Hf2GaN (R3m), at 10 GPa
functional: SCAN
density of states within about 0.2 eV of the Fermi level: 0.312 states/eV per atom
mean Fermi velocity: 5.631 10⁵ m/s